Q: What does r2SCAN meta-GGA give for MgCd2Zn4Te7 (space group R3m)?
A: The volume is 31.1 Å³ per atom.

Task: estimate the r2SCAN meta-GGA result for Li2CdSiS2Se2 (space group Cc, No. 9) (+1.5% (001) biaxial strain).
Answer: volume 22.6 Å³ per atom

Q: What does r2SCAN meta-GGA give for TaNb6WC4 (space group P3m1, No. 156) (under 4 GPa)?
A: The volume is 13.6 Å³ per atom.

Task: estimate the r2SCAN meta-GGA result for Fe3Co4Mn3 (space group P3m1, No. 156).
Answer: volume 12.4 Å³ per atom

Q: What does MS-B86bl give for MnIrNiAl (space group Pmmm, No. 47) (remark: doubtful: it relaxed to a cell whose proportions differ from the given one's by over 8%)?
A: The volume is 13.0 Å³ per atom.

Q: What does r2SCAN meta-GGA give for MnPt2Cd (space group P4/mmm)?
A: The volume is 15.9 Å³ per atom.

Task: estimate the SevenNet-0 (machine-learned potential) result for GeSi6C6Sn (space group R3m, No. 160).
Answer: volume 12.5 Å³ per atom

Task: estimate the rev-vdW-DF2 result for La2In2O4I3Br (space group I4mm, No. 107).
Answer: volume 23.8 Å³ per atom

Q: What does r2SCAN meta-GGA give for NbW3Mo (space group Fmm2) (at 4 GPa)?
A: The volume is 16.0 Å³ per atom.

Task: estimate the MACE-MPA-0 (machine-learned potential) result for Sn3GeN2 (space group P6_3/mmc, No. 194).
Answer: volume 17.9 Å³ per atom

Q: What does PET-OMat-S (machine-learned potential) give for chromium diarsenide (space group Cmc2_1, No. 36)?
A: The volume is 15.4 Å³ per atom.

Q: What does rev-vdW-DF2 give for SnPt2S2Se4 (space group P3m1, No. 156) (under uniaxial strain of +0.75% in the [0001] direction)?
A: The volume is 21.7 Å³ per atom.

Q: What does PET-OMat-S (machine-learned potential) give for Li3Zn (space group Fm-3m, No. 225)?
A: The volume is 16.3 Å³ per atom.

Q: What does PET-MAD-S 1.6 (machine-learned potential) give for KHgBr3 (space group Pm-3m, No. 221)?
A: The volume is 34.1 Å³ per atom.

Task: estimate the r2SCAN meta-GGA result for BaPtSi3 (space group I4mm) (-3% biaxial strain in the (001) plane).
Answer: volume 19.0 Å³ per atom

Q: What does PET-MAD-S 1.6 (machine-learned potential) give for La3Ni2N6 (space group I4/mmm) (remark: not the ground state)?
A: The volume is 13.9 Å³ per atom.

Task: estimate the MACE-MPA-0 (machine-learned potential) result for OsGe (space group P2_13, No. 198).
Answer: volume 15.0 Å³ per atom

Task: estimate the GGA-PBEsol result for B7N4P3 (space group I-4m2) (+3% uniaxial strain along [100]).
Answer: volume 8.2 Å³ per atom

Q: What does GGA-PBEsol give for BaMn2PAs (space group I4mm, No. 107)?
A: The volume is 18.6 Å³ per atom.

Task: estimate the PET-MAD-S 1.6 (machine-learned potential) result for Ti6AgAu (space group Pm-3).
Answer: volume 16.7 Å³ per atom

Q: What does PET-MAD-S 1.6 (machine-learned potential) give for Ti2TaAl3 (space group Cmmm, No. 65) (under uniaxial strain of -1.2% in the [100] direction)?
A: The volume is 16.2 Å³ per atom.

Q: What does rVV10 give for C2H6Cl5SeTa (space group Cmc2_1, No. 36) (+1% (001) biaxial strain)?
A: The volume is 17.2 Å³ per atom.

Task: estimate the r2SCAN meta-GGA result for ScInSi2O7 (space group Imma, No. 74) (-1% (001) biaxial strain).
Answer: volume 9.2 Å³ per atom

Q: What does r2SCAN meta-GGA give for Zr5CdPb3 (space group P63/mcm) (-1% biaxial strain in the (0001) plane)?
A: The volume is 22.4 Å³ per atom.